Computed values

HSE06 + SOC gives n-type conduction in Zn4MgSe5 (No. 156) a thermopower at 600 K for a doping level of 1e+18 cm⁻³ of -335 uV/K, a thermopower at 600 K for a doping level of 1e+19 cm⁻³ of -152 uV/K and a thermopower at 600 K for a doping level of 1e+20 cm⁻³ of -49 uV/K.

r²SCAN predicts that the 193Ir Mössbauer spectrum of Mg3Ir2Si3 (Pnma) has an Ir Mössbauer ΔEQ of -2.70 mm/s, a principal component of the electric field gradient at the iridium site of -16.2 ×10²¹ V/m² and a η of the EFG at Ir of 0.72.

r²SCAN gives 193Ir Mössbauer spectroscopy of Al4IrNpSi2 (No. 123) an Ir Mössbauer ΔEQ of 1.76 mm/s, a principal component of the electric field gradient at the iridium site of 11.3 ×10²¹ V/m² and a η of the EFG at Ir of 0.23.

r²SCAN predicts that NiSr8Ba6 (No. 148) has a principal component of the electric field gradient at the barium site of 2.11 ×10²¹ V/m², a η of the EFG at Ba of 0.88, a size of the Ba NMR quadrupolar coupling CQ of 12.0 MHz, a max. NQR freq. (Ba) of 6.75 MHz, a principal component of the electric field gradient at the nickel site of -0.55 ×10²¹ V/m² and a η of the EFG at Ni of 0.00.

PBEsol gives Pt3Ni (No. 123) a Fermi-level DOS of minority-spin electrons of 0.77 per eV per atom.

GW (G0W0@r2SCAN) predicts that W2CuTbO8 (No. 2) (remark: 4f levels left out) has a calculated smallest direct gap of 2.78 eV, a calculated Eg^SOC of 2.68 eV and a calculated Eg^dir (with SOC) of 2.72 eV.

r2SCAN + SOC gives Ru2CoZrC (No. 123) a Zr orbital magnetic moment (spin quantization axis along c) of -0.006 Bohr magnetons and a μ_orb of Co (spins ∥ a) of 0.019 Bohr magnetons.

r²SCAN gives AlGeP (No. 156) an ordinary refractive index of 3.160 and a refractive index for light polarized along the c axis of 3.084.